Calculated properties

## gas-phase dissociative ionization e⁻ + SiF2(NHMe) → SiF2⁺ + NHMe + 2 e⁻
CCSD(T)//ωB97X-D3(BJ) results
remark: not checked against measurements
thermochemical threshold energy at 0 K: 13.04 eV

## Si, point defect Cd$_{i}$, charge +1, spin 1/2, about Td symmetry, nucleus: Si with 4 Si at 2.34 to 2.47 Å and 1 Cd at 2.54 Å, 2.54 Å from the atom with the most spin, mean of 4 alike
DD-PBE0 on HSE06 geometries results
remark: this charge is never the stable one; probably depends on the cell's size
net spin on the atom (in its Voronoi cell): 0.024 electrons

## amorphous In-Ga-Zn oxide (In:Ga:Zn = 2:1:1), O atom (neighbours Zn at 1.92 Å (which has 4 O), Zn at 1.95 Å (4 O), In at 2.20 Å (5 O), In at 2.28 Å (5 O); 2.63 Å from the defect) at an O vacancy holding two H (charge +1; as two H on metals; the missing O was bonded to 1 In, 1 Ga and 2 Zn; nearest metals In at 1.8 Å, Zn at 2.2 Å, Zn at 2.2 Å, Ga at 2.3 Å and Zn at 3.5 Å)
HSE06 on r²SCAN geometries results
remark: a learned potential made the glass; the structure isn't a minimum in HSE06; this form is never the stable one in HSE06
isotropic ¹⁷O hyperfine coupling: -13.5 MHz
principal ¹⁷O hyperfine value (smallest in size): -1.4 MHz
principal ¹⁷O hyperfine value (middle in size): -1.7 MHz
principal ¹⁷O hyperfine value (largest in size): -37.3 MHz

## gas-phase reaction PBr3 + H2O → PBr2(OH) + HBr
transition-state theory on CCSD(T)//PBE0-D3(BJ) results
remark: not checked against measurements; the barrier from the reactants' complex may be much higher
log10 of the rate per molecule in s⁻¹ under 100 Pa of the co-reactant (200 °C): -17.7
log10 of the rate per molecule in s⁻¹ under 100 Pa of the co-reactant (300 °C): -14.1
log10 of the rate per molecule in s⁻¹ under 100 Pa of the co-reactant (400 °C): -11.6

## bond scission in adsorbed SiI$_{2}$ yielding SiI* + I* on the Ni/Si termination of NiSi(010) (Miller indices for b < a < c)
harmonic transition-state theory on RPBE//rev-vdW-DF2 results
log10 of the forward rate constant in s⁻¹ (200 °C): 10.7
log10 of the forward rate constant in s⁻¹ (300 °C): 11.0
log10 of the forward rate constant in s⁻¹ (400 °C): 11.3
log10 of the backward rate constant in s⁻¹ (300 °C, per site at unit coverages): 7.2
log10 of the reaction probability per collision from the gas (300 °C): 0.0

## amorphous InGaZnO4 of low density (5.24 g/cm³), O atom (bonded to 1 In and 2 Ga; 3.46 Å from the defect) at interstitial H (charge +1; as a hydroxyl; nearest metals Ga at 2.5 Å, Zn at 2.7 Å, In at 2.9 Å, Ga at 3.0 Å and In at 3.0 Å)
HSE06 on r²SCAN geometries results
remark: such values missed their lab check; a learned potential made the glass
quadrupole coupling C_Q of ¹⁷O: 5.95 MHz

## N on O's site in amorphous In-Ga-Zn oxide (In:Ga:Zn = 3:2:1), at an O site originally bonded to Ga at 1.89 Å, Zn at 1.94 Å, In at 2.18 Å, In at 2.49 Å
hybrid DFT (HSE06) results
remark: a learned potential made the glass; not checked against measurements, and a related check on crystals missed; the RPA puts such levels lower in energy; one site in one model
transition level below conduction band (+1/-1): 0.95 eV

## the first transition state in the aqueous cleavage of the Si-O bond of Si(OH)2F-OSi(OH)3 (a cluster model of SiO2) by NH2OH (by its O), 3 further explicit waters, etchant at 1 mol/L, associative path; at this point: Si-O forms
ωB97M-V/SMD//B3LYP-D4 results
Si-O Wiberg bond order (bond to the leaving group): 0.72
intrinsic atomic orbital charge on the central Si: 1.96 e
intrinsic atomic orbital charge on the leaving O: -1.02 e
Si-O Wiberg bond order (forming bond): 0.21

## an adatom of In on free-standing monolayer 2H-MoSe2
hybrid DFT (HSE06) results
remark: not checked against measurements
formation energy when neutral (from solid In): 1.36 eV

## the aqueous equilibrium [MoO4]²⁻ + H2O2 ⇌ [MoO3(O2)]²⁻ + H2O, ligand, in any protonation state: peroxide
r²SCAN-D4/SMD//B3LYP-D4 with 12 explicit outer waters results
remark: not checked against measurements, and ωB97M-V/SMD's mean absolute error on binding constants is 1.8 log units
log10 of the equilibrium constant at 25 °C: 0.6

## 4H-SiC [#186], vacancy-assisted diffusion of substitutional boron on carbon sites, path: the lowest for long-range travel within one plane, charge -1
DFT-PBEsol results
remark: not checked against measurements
migration barrier: 3.77 eV

## β-Si$_{3}$N$_{4}$(0001) slab carrying 6.0 OH and 6.0 NH surface groups per nm², reaction C4H12NOSi* + H* → C4H13NOSi at a full inhibitor layer of bis(dimethylamino)dimethylsilane (bound by SiMe2(NMe2)2 + H* → SiC4H12N* + C2H7N; 2.0 per nm²), 1.50 nm² cell
r²SCAN+rVV10 results
remark: the slab has a lower form
Bader charge of the reacting Si atom at the transition state: 3.11 e
Bader charge of the reacting N atom at the transition state: -2.06 e
Bader charge of the reacting H atom at the transition state: 0.45 e
Bader charge of the reacting O atom at the transition state: -1.55 e